First-principles data

BaAcAlTe4 (space group P21/m, monoclinic)
functional: r2SCAN+rVV10
Vzz(Ba): -4.18 ×10²¹ V/m²
ηQ(Ba): 0.13
magnitude of e²qQ/h at the Ba site: 23.9 MHz
highest NQR transition frequency for Ba: 12.0 MHz
Vzz(Al): -0.35 ×10²¹ V/m²
ηQ(Al): 0.18

LaMgReO6 (space group P312, trigonal)
functional: r²SCAN
Vzz(La): -4.55 ×10²¹ V/m²
ηQ(La): 0.00
magnitude of e²qQ/h at the La site: 22.7 MHz
highest NQR transition frequency for La: 4.85 MHz
Vzz(Mg): 0.143 ×10²¹ V/m²
ηQ(Mg): 0.00

NaAgSbBr6 (space group P312, trigonal)
functional: r2SCAN+rVV10
Vzz(Sb): 0.38 ×10²¹ V/m²
ηQ(Sb): 0.00
magnitude of e²qQ/h at the Sb site: 4.96 MHz
highest NQR transition frequency for Sb: 1.49 MHz
Vzz(Br): 36.9 ×10²¹ V/m²
ηQ(Br): 0.47

Ag2SnBi (space group Pbcm, orthorhombic)
functional: r2SCAN+rVV10
Vzz(Sn): 6.22 ×10²¹ V/m²
ηQ(Sn): 0.37
Vzz(Bi): 11.3 ×10²¹ V/m²
ηQ(Bi): 0.40
magnitude of e²qQ/h at the Bi site: 116 MHz
highest NQR transition frequency for Bi: 19.0 MHz

NaLi2AlH6 (space group R3, rhombohedral)
functional: r²SCAN
Vzz(Na): 0.70 ×10²¹ V/m²
ηQ(Na): 0.00
magnitude of e²qQ/h at the Na site: 1.76 MHz
highest NQR transition frequency for Na: 0.882 MHz
Vzz(Al): 0.009 ×10²¹ V/m²
ηQ(Al): 0.00

Cr2AsSe (space group P-6m2, hexagonal)
functional: r²SCAN
Vzz(Cr): -0.76 ×10²¹ V/m²
ηQ(Cr): 0.00
magnitude of e²qQ/h at the Cr site: 2.76 MHz
highest NQR transition frequency for Cr: 1.38 MHz
Vzz(As): -1.06 ×10²¹ V/m²
ηQ(As): 0.00

LiAgS (space group Cmme, orthorhombic)
functional: r²SCAN
Vzz(S): -6.94 ×10²¹ V/m²
ηQ(S): 0.57
magnitude of e²qQ/h at the S site: 11.6 MHz
highest NQR transition frequency for S: 6.13 MHz

Hf2NiGe2 (space group C2/m, monoclinic)
functional: r²SCAN
Vzz(Ni): 1.82 ×10²¹ V/m²
ηQ(Ni): 0.86
magnitude of e²qQ/h at the Ni site: 7.14 MHz
highest NQR transition frequency for Ni: 3.99 MHz

LaPd2Al3 (space group P6/mmm, hexagonal)
functional: r²SCAN
Vzz(La): 9.90 ×10²¹ V/m²
ηQ(La): 0.00
magnitude of e²qQ/h at the La site: 49.3 MHz
highest NQR transition frequency for La: 10.6 MHz
Vzz(Al): -1.61 ×10²¹ V/m²
ηQ(Al): 0.08

Ag5Al2F12 (space group C2/m, monoclinic)
functional: r²SCAN
Vzz(Al): -3.07 ×10²¹ V/m²
ηQ(Al): 0.62
magnitude of e²qQ/h at the Al site: 10.9 MHz
highest NQR transition frequency for Al: 3.06 MHz

C11H10Cu2I2N2S (space group P-1)
functional: r2SCAN+rVV10
Vzz(S): -19.2 ×10²¹ V/m²
ηQ(S): 0.72
magnitude of e²qQ/h at the S site: 32.2 MHz
highest NQR transition frequency for S: 17.5 MHz

NaPb2BiSe4 (space group P2/m, monoclinic)
functional: r2SCAN+rVV10
Vzz(Na): 0.091 ×10²¹ V/m²
ηQ(Na): 0.98
magnitude of e²qQ/h at the Na site: 0.230 MHz
highest NQR transition frequency for Na: 0.132 MHz
Vzz(Bi): -15.9 ×10²¹ V/m²
ηQ(Bi): 0.02

RbPbTaS4 (space group P21/m)
functional: r2SCAN+rVV10
Vzz(Rb): -1.25 ×10²¹ V/m²
ηQ(Rb): 0.69
magnitude of e²qQ/h at the Rb site: 4.05 MHz
highest NQR transition frequency for Rb: 2.18 MHz
Vzz(Pb): 19.8 ×10²¹ V/m²
ηQ(Pb): 0.26

V3IrN (space group Cmcm, orthorhombic)
functional: r²SCAN
Vzz(N): 0.50 ×10²¹ V/m²
ηQ(N): 0.11
magnitude of e²qQ/h at the N site: 0.247 MHz
highest NQR transition frequency for N: 0.192 MHz

AlZrSbO6 (space group P42nm, tetragonal)
functional: r²SCAN
Vzz(Al): -0.62 ×10²¹ V/m²
ηQ(Al): 0.17
magnitude of e²qQ/h at the Al site: 2.19 MHz
highest NQR transition frequency for Al: 0.652 MHz
Vzz(Zr): 8.48 ×10²¹ V/m²
ηQ(Zr): 0.30

YZnIn (space group P63mc)
functional: r²SCAN
Vzz(Y): -3.55 ×10²¹ V/m²
ηQ(Y): 0.00
Vzz(Zn): 2.64 ×10²¹ V/m²
ηQ(Zn): 0.00
magnitude of e²qQ/h at the Zn site: 7.79 MHz
highest NQR transition frequency for Zn: 2.34 MHz

Cr3O4 (chromium(II,III) oxide) (space group I41/amd, tetragonal)
functional: r2SCAN+U
Vzz(O): -1.33 ×10²¹ V/m²
ηQ(O): 0.06
magnitude of e²qQ/h at the O site: 0.821 MHz
highest NQR transition frequency for O: 0.246 MHz

Sc4FePd3 (space group P4/mmm, tetragonal)
functional: r²SCAN
Vzz(Fe): 0.76 ×10²¹ V/m²
ηQ(Fe): 0.00

ordered Ba0.25Sr0.75TiO3 (space group I4mm, tetragonal)
functional: r²SCAN
Vzz(Ba): -0.68 ×10²¹ V/m²
ηQ(Ba): 0.00
magnitude of e²qQ/h at the Ba site: 3.85 MHz
highest NQR transition frequency for Ba: 1.93 MHz
Vzz(Ti): 0.79 ×10²¹ V/m²
ηQ(Ti): 0.45

EuBi2O4Br (space group P4/mmm, tetragonal)
functional: r²SCAN
Vzz(Bi): -21.8 ×10²¹ V/m²
ηQ(Bi): 0.00
magnitude of e²qQ/h at the Bi site: 222 MHz
highest NQR transition frequency for Bi: 37.0 MHz
Vzz(O): 6.62 ×10²¹ V/m²
ηQ(O): 0.83

Ni2PdTe3 (space group P21/m)
functional: r2SCAN+rVV10
Vzz(Pd): -3.66 ×10²¹ V/m²
ηQ(Pd): 0.03
magnitude of e²qQ/h at the Pd site: 58.4 MHz
highest NQR transition frequency for Pd: 17.5 MHz

Ta2NbFe9 (space group R-3m)
functional: r²SCAN
Vzz(Ta): 7.72 ×10²¹ V/m²
ηQ(Ta): 0.00
magnitude of e²qQ/h at the Ta site: 592 MHz
highest NQR transition frequency for Ta: 127 MHz
Vzz(Nb): 7.42 ×10²¹ V/m²
ηQ(Nb): 0.00

SrZnTi2O6 (space group C2/c)
functional: r²SCAN
Vzz(Sr): 9.37 ×10²¹ V/m²
ηQ(Sr): 0.22
magnitude of e²qQ/h at the Sr site: 69.1 MHz
highest NQR transition frequency for Sr: 11.5 MHz
Vzz(Zn): -5.08 ×10²¹ V/m²
ηQ(Zn): 0.44

WTe3O12 (space group P2)
functional: r²SCAN
Vzz(W): 12.2 ×10²¹ V/m²
ηQ(W): 0.76

Pt2B (space group P21/c)
functional: r²SCAN
Vzz(B): 0.34 ×10²¹ V/m²
ηQ(B): 0.49
magnitude of e²qQ/h at the B site: 0.335 MHz
highest NQR transition frequency for B: 0.174 MHz

Y12MgCu6 (space group Im-3, cubic)
functional: r²SCAN
Vzz(Y): -2.86 ×10²¹ V/m²
ηQ(Y): 0.66
Vzz(Mg): 0.00 ×10²¹ V/m²
Vzz(Cu): 7.02 ×10²¹ V/m²
ηQ(Cu): 0.91
magnitude of e²qQ/h at the Cu site: 37.3 MHz

Rb3P2Br9 (space group P-3m1, trigonal)
functional: r2SCAN+rVV10
Vzz(P): -1.92 ×10²¹ V/m²
ηQ(P): 0.00

SrYbAl3O7 (space group Cmm2, orthorhombic)
functional: r²SCAN
Vzz(Sr): -7.87 ×10²¹ V/m²
ηQ(Sr): 0.68
magnitude of e²qQ/h at the Sr site: 58.0 MHz
highest NQR transition frequency for Sr: 9.30 MHz

LaCuMgSe3 (space group P21/m, monoclinic)
functional: r²SCAN
Vzz(La): 6.08 ×10²¹ V/m²
ηQ(La): 0.90
magnitude of e²qQ/h at the La site: 30.3 MHz
highest NQR transition frequency for La: 5.93 MHz
Vzz(Cu): 1.16 ×10²¹ V/m²
ηQ(Cu): 0.24

BaY3(BO3)4 (space group R32)
functional: r²SCAN
Vzz(Ba): -4.73 ×10²¹ V/m²
ηQ(Ba): 0.00
magnitude of e²qQ/h at the Ba site: 27.0 MHz
highest NQR transition frequency for Ba: 13.5 MHz
Vzz(Y): -4.53 ×10²¹ V/m²
ηQ(Y): 0.84

TiNb4Zn (space group P4/mmm, tetragonal)
functional: r²SCAN
Vzz(Ti): 0.40 ×10²¹ V/m²
ηQ(Ti): 0.00
magnitude of e²qQ/h at the Ti site: 2.40 MHz
highest NQR transition frequency for Ti: 0.513 MHz
Vzz(Zn): -1.65 ×10²¹ V/m²
ηQ(Zn): 0.00

Rb4PtP2 (space group R-3m, rhombohedral)
functional: r2SCAN+rVV10
Vzz(P): -6.83 ×10²¹ V/m²
ηQ(P): 0.04